First-principles data

compound & symmetry & functional & remark & energy of formation [eV/atom] \\
\hline
WReS2Se2 & P3m1, #156 & r2SCAN+D3(BJ) & - & -0.5 \\
BiAlTa2Se8 & P2, #3 & PET-OMAD-S (machine-learned potential) & doubtful: it includes the strain energy of another functional's geometry & -0.6 \\
SrSnZr2O6 & P4/mmm, #123 & SevenNet-l3i5 (machine-learned potential) & - & -2.7 \\
Er2Fe14Ga3C2 & C2/m, #12 & PBE & - & -0.2 \\
pyrochlore Lu2Zr2O7 & Fd-3m & r2SCAN+D3(BJ) & - & -3.7 \\
PdNiGaAg & Cm & r2SCAN & doubtful: it includes the strain energy of another functional's geometry & -0.1 \\
CoZnO2 & P3m1, #156 & PBE & not the ground state & -1.0 \\
HfTiGe2Si2 & F222, #22 & PBE & - & -0.4 \\
Ge7Si & Amm2, #38 & SevenNet-l3i5 (machine-learned potential) & - & 0.0 \\
Hf2ZrSnS8 & P2/m, #10 & vdW-DF-cx & doubtful: it includes the strain energy of another functional's geometry & -1.4 \\
MgZn4SnO6 & P3m1 & r2SCAN & doubtful: it includes the strain energy of another functional's geometry & -1.7 \\
Li2MnTa2O7 & Cmcm & PBE+U & - & -2.9 \\
Pb7S2Se5 & R-3m, #166 & PBEsol & - & -0.6 \\
Ti3IrSi4 & Pm, #6 & PBE & doubtful: it includes the strain energy of another functional's geometry & -0.6 \\
Sr3ZrHf2O9 & P4/mmm, #123 & MACE-MPA-0 (machine-learned potential) & - & -3.5 \\
GeSi4C5 & Cm, #8 & PBE & - & -0.1 \\